Computed values

HSE06 ΔSCF on r²SCAN+rVV10 geometries gives a surface Ge atom (bonded to 3 Ge, and to Cl of the adsorbate; 0.6 Å below the adsorbate-free surface's top heavy atom; one of 2 alike) beside the adsorbed product of the step TiCl4 → TiCl3* + Cl* on bare Ge(100), with buckled dimers (p(2×2)) (coverage 0.78 per nm²) (remark: its lab check passed, but had no case like this; a 3p hole stands in for the 3d one; the product may have lower forms) a Ge 3d5/2 binding energy (referenced to the vacuum level of the adsorbate-free surface, calibrated to one measured line) of 34.29 eV and a ΔBE(Ge 3d5/2) vs. the substrate peak of 0.47 eV.